DFT results

At the r2SCAN level, orthorhombic ErPdSn [Pnma] shows a ρ × λ (worst axis) of 26.8 ×10⁻¹⁶ Ω m².
At the GW (G0W0@r²SCAN) level, monoclinic Sr₂LaSbO₆ [P2₁/c] shows a calculated bandgap energy of 6.2 eV.
According to r²SCAN+rVV10 shifted to the HSE06 gap, triclinic AuSnPSe₃ [P1̄] has a long-wavelength refractive index of 3.36, an electronic contribution to the dielectric constant of 11.3, a RI at 589 nm of 4.46, a birefringence in the long-wavelength limit of 0.595, a 589 nm birefringence of 1.530 and a direct optical absorption onset E_onset at 1 μm⁻¹ of 1.48 eV.
At the r2SCAN level, monoclinic YbCuW₂O₈ [P2/c] shows a reflectance at 450 nm of 24 %, a reflectance at 550 nm of 22 %, a reflectance at 633 nm of 20 % and a reflectance at 650 nm of 20 %.
At the r2SCAN level, monoclinic SmSnF₇ [P2₁/c] shows a shear modulus of 33.2 GPa, a Young's modulus E of 81.4 GPa, a Poisson coefficient of 0.22, a density of 4.88 g/cm³, an inverse volume compressibility of 47.3 GPa and a universal anisotropy factor AU of 2.5.
According to r2SCAN, tetragonal Sr₂RhAu₃Ga₄ [P4̄m2] has an imaginary part of the interband dielectric function at 0.5 eV of 62, an imaginary part of the interband dielectric function at 0.75 eV of 52, an imaginary part of the interband dielectric function at 1 eV of 48, an imaginary part of the interband dielectric function at 1.25 eV of 31, an imaginary part of the interband dielectric function at 1.5 eV of 24 and an imaginary part of the interband dielectric function at 2 eV of 15.
According to r²SCAN+U, gaudefroyite (Ca₄Mn₃O₃(BO₃)₃(CO₃)) has a hole effective mass in the ab plane of 20 m₀ and an effective mass of holes in the c direction of 2.2 m₀.
At the r²SCAN+U level, orthorhombic NaNpO₂(OH)₂ [P2₁2₁2₁] shows a valence band edge splitting ΔEv between spin channels of 0.91 eV and a conduction band edge splitting ΔEc between spin channels of 0.36 eV.
At the r2SCAN level, orthorhombic Zr₂Pd₃Si₄ [Cmce] shows an imaginary part of the interband dielectric function at 0.5 eV of 45, an imaginary part of the interband dielectric function at 0.75 eV of 36, an imaginary part of the interband dielectric function at 1 eV of 30, an imaginary part of the interband dielectric function at 1.25 eV of 29, an imaginary part of the interband dielectric function at 1.5 eV of 26 and an imaginary part of the interband dielectric function at 2 eV of 19.
According to r2SCAN, MgPt2Zn3Si2 [P3m1] has a formation energy from the elements of -0.5 eV atom⁻¹.
At the r2SCAN level, orthorhombic Ta₂Si [Pnma] shows a Ta 5d PDOS at EF (states/eV/Ta atom) of 0.40 and a Si 3p PDOS at EF (states/eV/Si atom) of 0.059.
At the r2SCAN level, monoclinic Mo₂Zn₂Al₇ [C2/m] shows an imaginary part of the interband dielectric function at 0.5 eV of 18, an imaginary part of the interband dielectric function at 0.75 eV of 14, an imaginary part of the interband dielectric function at 1 eV of 14, an imaginary part of the interband dielectric function at 1.25 eV of 19, an imaginary part of the interband dielectric function at 1.5 eV of 18 and an imaginary part of the interband dielectric function at 2 eV of 16.
According to r2SCAN, orthorhombic NaEuAg₂In₄ [Amm2] has an occupation n_5s per In atom of 1.2, a normalized first moment of the occupied In 5s projected density of states about EF of -5.58 eV, an occupation n_5p per In atom of 2.2 and a normalized first moment of the occupied In 5p projected density of states about EF of -2.55 eV.
According to r2SCAN, orthorhombic Mg₅WRh₆ [Immm] has an average Bader volume per Mg atom of 5.1 Å^3, an average Bader volume per W atom of 14.4 Å^3 and an average Bader volume per Rh atom of 22.8 Å^3.
At the r²SCAN+rVV10 level, orthorhombic BaLa₂In₂Se₇ [Pbam] shows an average Bader volume per Ba atom of 27.4 Å^3, an average Bader volume per La atom of 21.8 Å^3, an average Bader volume per In atom of 18.5 Å^3 and an average Bader volume per Se atom of 31.8 Å^3.
According to r2SCAN, tetragonal Au₂Zn₄Sn [P4₂/mnm] has a real part of the dielectric constant at a wavelength of 633 nm of -26 and an Im(ε) at 633 nm of 24.
At the r2SCAN level, CaCu3 [R-3m] shows an average volume per atom of 16 Å³ per atom.
At the r2SCAN level, orthorhombic Ag₃Au₂Zn [Cmmm] shows an average volume per atom of 17 Å³ per atom.
At the r2SCAN level, monoclinic Ti₄Nb₂C₃Sb₃ [C2/c] shows a density of states at the Fermi level with spin-orbit coupling of 0.52 per eV per atom.
At the r2SCAN level, LaGaAl3 [I4mm] shows an imaginary part of the interband dielectric function at 3 eV of 22 and an imaginary part of the interband dielectric function at 5 eV of 7.4.
At the r2SCAN level, orthorhombic LuSeF [Pnma] shows a formation energy from the elements of -3.1 eV atom⁻¹.
According to r2SCAN, hexagonal La₅ZnSi₃ [P6̄2m] has a formation energy from the elements of -0.6 eV atom⁻¹.
At the r2SCAN level, cubic MnPtCuGa [F4̄3m] shows a wavelength at the reflectance minimum of 460 nm and a reflectance at the dip of 35 %.
At the r²SCAN+rVV10 level, orthorhombic K₂MgS₂ [Ibam] shows an average volume per atom of 27 Å³ per atom.
At the r2SCAN level, rhombohedral Y₃MnAu₅ [R3̄] shows an EFG tensor eigenvalue Vzz for Y of -1.43 ×10²¹ V/m², an electric field gradient asymmetry η at the yttrium nucleus of 0.79, an EFG tensor eigenvalue Vzz for Mn of -1.34 ×10²¹ V/m², an electric field gradient asymmetry η at the manganese nucleus of 0.00, an abs(CQ) for Mn of 10.7 MHz and a highest zero-field quadrupole resonance frequency of the Mn nuclei of 3.21 MHz.
At the r²SCAN+U level, trigonal MgMn₆Nb₄O₁₈ [P3] shows an E_above_hull of 71 meV per atom and a density of 4.94 g/cm³.
According to r²SCAN+U, monoclinic La₃Cr₄AmO₁₂ [Pm] has a magnetic moment at the Am site of 5.47 Bohr magnetons.
According to r2SCAN, tetragonal CaPtSn₃ [I4mm] has a ρ × λ (worst axis) of 24.9 ×10⁻¹⁶ Ω m².
According to r²SCAN+rVV10 shifted to the HSE06 gap, tetragonal YCuTe₂ [P4̄2₁m] has a n⊥c (λ = 589 nm) of 4.08 and a refractive index n in the crystallographic c direction at λ = 589 nm of 3.71.
At the r²SCAN+rVV10 level, tetragonal In₂TeS₂ [I4₁md] shows a bulk elastic modulus of 20 GPa.
According to r2SCAN, tetragonal Sr₂Cu₆P₅ [I4/mmm] has a reflectance at 450 nm of 41 %, a reflectance at 550 nm of 43 %, a reflectance at 633 nm of 39 % and a reflectance at 650 nm of 38 %.
According to r2SCAN, monoclinic CsSc(HPO₄)₂ [P2₁/c] has a K/G of 1.63, a speed of sound (longitudinal) of 5.00 km/s, a shear-wave speed cs of 2.91 km/s, a Debye-averaged speed of sound of 3.22 km/s, a Debye temperature θD of 409 K and a minimal lattice thermal conductivity (k_min) of 1.1 W/m-K.